Calculated properties

Within DFT-r2SCAN, SrErAl₄ (P6/mmm, #191) is found to have a volume of 24 A^3/atom.

Li₂CaO₂ (P3̄m1, #164) was studied in G₀W₀@r2SCAN, where its calculated minimum direct gap minus fundamental gap from G0W0, excluding exciton binding equals 0.00 eV.

A (111)-oriented surface of PtSi₅₃ (F4̄3m, #216) was studied in DFT-r2SCAN, where its specific surface energy equals 1.5 J m-2.

TlNdTe₄ (P4/nbm, #125) (face: (0 0 1)) was studied in r2SCAN+rVV10, where its surface energy weighted by Wulff facet area fractions equals 0.42 J m-2, its percentage of total facet area from the dominant form in the equilibrium morphology equals 42 %, its Wulff shape flatness equals 1.68, its elongation of the Wulff polyhedron equals 1, its sphericity of the Wulff shape equals 0.87 and its formation energy of a 5-nanometer particle equals -0.732 eV atom⁻¹.